DFT results

Task: estimate the HSE06 hybrid DFT result for Ga5PSb4 [R3m].
Answer: density of states within about 0.2 eV of the Fermi energy 0.022 states/eV per atom

Q: What does B3LYP+SOC give for high-temperature hexagonal barium aluminate?
A: The computed VBM–CBM gap is 5.89 eV.
Experiment gives BaAl2O4 (P63) a band gap of 5.8 eV (approximate).

Task: estimate the r2SCAN meta-GGA result for the Pd-Co-Ag compound Pd3CoAg2 [P4/mmm, no. 123].
Answer: computed VBM–CBM gap 0.00 eV

Task: estimate the r2SCAN meta-GGA result for LuNbS3O [C2, no. 5].
Answer: orientationally averaged effective hole mass (harmonic average) 1.146 m_e and largest normal-mode wavenumber at the simulation cell's Brillouin-zone center 635.4 cm^-1

Task: estimate the PBEsol+SOC result for Sn4Ge3PbSi2 [R3m, no. 160] (remark: doubtful: it includes the strain energy of another functional's geometry).
Answer: formation enthalpy 0.18 eV/atom

Task: estimate the r2SCAN meta-GGA result for K2NaLiSSe [Pmm2, no. 25].
Answer: formation enthalpy -1.33 eV/atom

Q: What does HSE06 hybrid DFT give for GeMo2SiSb2 [P-4m2, no. 115]?
A: The density of states within about 0.2 eV of the Fermi energy is 0.552 states/eV per atom.

Task: estimate the MACE-MPA-0 (machine-learned potential) result for HfZrMoRh [P4mm].
Answer: formation enthalpy -0.50 eV/atom

Task: estimate the DFT (PBEsol) result for Hf4RuAl [I422].
Answer: c33 181.5 GPa, c44 39.13 GPa, Poisson's ratio (Voigt–Reuss–Hill average) 0.373, longitudinal sound speed in the polycrystalline material 3.892 km s⁻¹, transverse acoustic velocity v_T in polycrystalline form 1.749 km s⁻¹ and elastic Debye temperature θ_D 219.7 K

Task: estimate the r2SCAN meta-GGA result for CaFe2SiP [I4mm, no. 107].
Answer: density 4.810 g/cm^3, mean nearest-neighbor separation 2.373 angstrom and average nearest-neighbor distance around Fe (CN = 4) 2.215 angstrom

Q: What does DFT-LDA give for Zr3Ti3Te4 [Amm2] (remark: doubtful)?
A: The density of states within about 0.2 eV of the Fermi energy is 0.679 states/eV per atom.

Q: What does PET-OMat-S (machine-learned potential) give for Ti8Si5C [I-4, no. 82]?
A: The bulk elastic modulus is 133 GPa.

Q: What does AM05 give for the W-Fe compound W3Fe [Fm-3m, no. 225] (remark: not the ground state)?
A: The volume is 14.5 Å³/atom.

Q: What does PET-MAD-S 1.6 (machine-learned potential) give for HfAsP [P4/nmm, no. 129] (remark: without LO-TO splitting)?
A: The maximum zone-center phonon frequency (no LO-TO splitting) is 319 cm^-1.

Q: What does DFT (PBEsol) give for Ca4Bi2O (calcium bismuth oxide) [I4/mmm, no. 139] (+4.5% shear strain between [001] and [110]) (remark: without LO-TO splitting)?
A: The maximum zone-center phonon frequency (no LO-TO splitting) is 313 cm^-1.

Q: What does DSH give for Sc2InGaN4 (scandium indium gallium nitride) [P2/m, no. 10]?
A: The computed VBM–CBM gap is 3.17 eV.